Computed values

Within r2SCAN meta-GGA, AlB₃As₄ (R3m, #160) is found to have an enthalpy of formation of -0.1 eV atom⁻¹.
Pb₃BeS₄ (P4/mmm, #123) was studied in PET-MAD-S 1.6 (machine-learned potential), where its enthalpy of formation equals -0.5 eV atom⁻¹.
Within DFT-LDA, Sc2SbSe (Pmmn) (remark: doubtful: it includes the strain energy of another functional's geometry) is found to have an enthalpy of formation of -1.3 eV atom⁻¹.
Within DFT (PBEsol), V₄GaGeC₂ (P6̄m2, #187) is found to have an enthalpy of formation of -0.6 eV atom⁻¹.
SrScS₂ (Imma, #74) (C2/m-ordered) was studied in AM05 (remark: doubtful: it includes the strain energy of another functional's geometry), where its enthalpy of formation equals -1.8 eV atom⁻¹.
SrLa₂S₂F₄ (I4/mmm, #139) was studied in DFT (PBEsol), where its enthalpy of formation equals -3.4 eV atom⁻¹.
Within LAK, CdHfN₂ (I4₁/amd, #141) (remark: doubtful: it includes the strain energy of another functional's geometry) is found to have an enthalpy of formation of -0.9 eV atom⁻¹.
Within r2SCAN-L, Mg₃ZnCd₂S₄Se₂ (P1, #1) (remark: doubtful: it includes the strain energy of another functional's geometry) is found to have an enthalpy of formation of -1.2 eV atom⁻¹.
Within r2SCAN+SOC, Ti3Mo5 (P4/mmm) is found to have an enthalpy of formation of -0.1 eV atom⁻¹.
Au₃PdIn₂ (P3m1, #156) was studied in r2SCAN meta-GGA (remark: doubtful: it includes the strain energy of another functional's geometry), where its enthalpy of formation equals -0.1 eV atom⁻¹.
Within DFT-LDA, LaY₂RhPd₂Sn₃ (Amm2, #38) is found to have an enthalpy of formation of -1.0 eV atom⁻¹.
Within DFT (PBEsol), Co₂Pt₄Ni₃ (C2/m, #12) is found to have an enthalpy of formation of 0.0 eV atom⁻¹.
Within DFT (PBEsol), Lu₃MoO (R3̄c, #167) is found to have an enthalpy of formation of -1.0 eV atom⁻¹.
Pt5Al6 (Immm) was studied in HSE06 hybrid DFT (remark: doubtful: it includes the strain energy of another functional's geometry), where its enthalpy of formation equals -1.1 eV atom⁻¹.
Ga₃N₂P (Cmc2₁, #36) was studied in SCAN+rVV10 (remark: doubtful: it includes the strain energy of another functional's geometry), where its enthalpy of formation equals -0.5 eV atom⁻¹.
Within DFT-LDA, titanium triselenide (TiSe₃) (Cmcm, #63) (remark: doubtful: it includes the strain energy of another functional's geometry) is found to have an enthalpy of formation of -0.9 eV atom⁻¹.
Within MACE-MPA-0 (machine-learned potential), TaWFe2Co8 (P-4m2) is found to have an enthalpy of formation of 0.0 eV atom⁻¹.
Within optPBE-vdW, Hf2NbAl (Cmcm) (remark: doubtful: it includes the strain energy of another functional's geometry) is found to have an enthalpy of formation of -0.2 eV atom⁻¹.
PdNi₆Au₃Sn₂ (P3̄m1, #164) was studied in SevenNet-l3i5 (machine-learned potential), where its enthalpy of formation equals -0.1 eV atom⁻¹.
Ti₂N₂O (Cmc2₁, #36) was studied in SevenNet-l3i5+D3(BJ) (machine-learned potential), where its enthalpy of formation equals -1.8 eV atom⁻¹.
Within WC, Zn3Hg3S5Se (P1) (remark: doubtful: it includes the strain energy of another functional's geometry) is found to have an enthalpy of formation of -0.5 eV atom⁻¹.
TaW₃S₄Se₄ (Imm2, #44) was studied in HSE06+D3(BJ), where its enthalpy of formation equals -0.9 eV atom⁻¹.
Sn₂Ge₂Si₃ (R3m, #160) was studied in PET-OMAD-S (machine-learned potential), where its enthalpy of formation equals 0.1 eV atom⁻¹.
Within RPA@PBEsol, FeCoSi (P6₃/mmc, #194) (remark: doubtful: it includes the strain energy of another functional's geometry) is found to have an enthalpy of formation of -0.2 eV atom⁻¹.
Within DFT (PBEsol), YCd2 (Cmcm) is found to have an enthalpy of formation of -0.3 eV atom⁻¹.
YPdSn2 (P4/nmm) was studied in DFT (PBEsol), where its enthalpy of formation equals -0.8 eV atom⁻¹.
Within DFT (PBEsol), Cu₅AgNi₂ (I4/mmm, #139) is found to have an enthalpy of formation of 0.1 eV atom⁻¹.
Within rMS-RPBEl, PtTi₇ (Fm3̄m, #225) is found to have an enthalpy of formation of -0.2 eV atom⁻¹.
AlSe₂ (Pa3̄, #205) was studied in r2SCAN+D3(BJ), where its enthalpy of formation equals -0.6 eV atom⁻¹.
Li₂BaSnO₄ (I4̄2m, #121) was studied in HSE06 hybrid DFT, where its enthalpy of formation equals -2.1 eV atom⁻¹.
Ni₅Al₆ (Immm, #71) was studied in rev-vdW-DF2 (remark: doubtful: it includes the strain energy of another functional's geometry), where its enthalpy of formation equals -0.6 eV atom⁻¹.
Within SevenNet-l3i5 (machine-learned potential), Sr6TaO8 (Fm-3m) is found to have an enthalpy of formation of -2.7 eV atom⁻¹.